DFT results

Calculations on an O atom (bonded to 1 In, 1 Ga and 2 Zn at 1.88 to 2.27 Å) in a-InGaZnO4 (cooling rate 3 K/ps) (defect-free, quenched sample 8) with LAK on r2SCAN geometries (remark: such values missed their lab check; a learned potential made the glass; the sign means little, as η is near 1) yield an electric quadrupole coupling constant C_Q of the O-17 nucleus of 3.58 MHz.